Simulation summary

Crystal, Space group, System, Theory, Bulk modulus B [GPa]
Pb3STe2, "P-3m1, No. 164", -, r2SCAN, 46
Zr2Au2C, R-3m, on the lattice of Ti2Au2C, r2SCAN, 270